- cyclo[C(CH3)CH2CH2CH2CH2CH] adsorbed on Mo(110): detailed balance with unit sticking on optB88-vdW//rev-vdW-DF2 (remark: the same calculation in rev-vdW-DF2 missed its lab check on binding energies) log10 of the desorption rate constant in s⁻¹ at 200 °C 2.8, log10 of the desorption rate constant in s⁻¹ at 300 °C 5.5, log10 of the desorption rate constant in s⁻¹ at 400 °C 7.4